{"compound": "CsCl-type CaO", "system": "at 2 GPa", "method": "r²SCAN50", "calculated band gap [eV]": 8.02, "expt.": "CaO (Fm-3m) at ambient pressure: band gap 6.9 eV (direct, optical)"}
{"compound": "monoclinic Mg4HgPbSe4Te2", "space_group": "Cm", "system": "+3% biaxial strain in the (010) plane, other dimensions held", "method": "r2SCAN", "calculated band gap [eV]": 1.27}
{"compound": "triclinic C18H14O2Te2", "space_group": "P-1", "method": "HSE06+D3(BJ)", "calculated band gap [eV]": 1.27}
{"compound": "triclinic C22H24S2", "space_group": "P-1", "system": "at 3 GPa", "method": "GW (G0W0@r²SCAN)", "calculated band gap [eV]": 4.04}
{"compound": "rock-salt SnTe", "system": "+1.5% uniaxial strain along [111], other dimensions held", "method": "M06-2X", "calculated band gap [eV]": 2.17, "expt.": "unstrained SnTe (Fm-3m): band gap 0.3 eV (0 K)"}
{"compound": "Sc2Co4MgZn", "space_group": "Amm2", "method": "HSE06", "calculated band gap [eV]": 0.00}
{"compound": "trigonal LaIrSbO6", "space_group": "P-31c", "method": "BLYP", "calculated band gap [eV]": 0.00}
{"compound": "monoclinic Ni4CuAgIn6", "space_group": "P2/m", "method": "PBEsol", "calculated band gap [eV]": 0.00}
{"compound": "tetragonal CoNi5", "space_group": "P4/mmm", "system": "+1.5% biaxial strain in the (001) plane, other dimensions held", "method": "optB86b-vdW", "calculated band gap [eV]": 0.00}
{"compound": "rhombohedral Pb2Si6C7Ge", "space_group": "R3m", "method": "PBEsol", "calculated band gap [eV]": 0.00}
{"compound": "monoclinic BaRuO3", "space_group": "P2_1/m", "method": "r2SCAN", "calculated band gap [eV]": 0.77}
{"compound": "C7H8Cl2O4", "space_group": "C2", "method": "r²SCAN0", "calculated band gap [eV]": 6.40}